rutile SnO2 in #136, complex of O-site F and Sn-site Al, charge +1, spin 1/2, about Cs symmetry, nucleus: Sn with 6 O at 2.05 to 2.11 Å, 4.62 Å from the atom with the most spin, mean of 2 alike; DFT-HSE06 (remark: the isotropic part lacks core polarization); a_iso(¹¹⁹Sn) 29.5 MHz; ¹¹⁹Sn dipolar hyperfine coupling T (A∥ = a_iso + 2T) -1.79 MHz